Calculated properties

Compound  Space group  Theory  Remark  Bulk/shear modulus ratio  Speed of sound (longitudinal) [km/s]  Speed of sound (transverse waves) [km/s]  Average acoustic velocity [km/s]  T$_{Debye}$ [K]  Minimum phonon thermal conductivity [W/mK]
ZrCo6Ga6  Immm  r²SCAN  metallic, and in good metals electrons carry most of the heat  1.77  5.69  3.23  3.59  451  1.2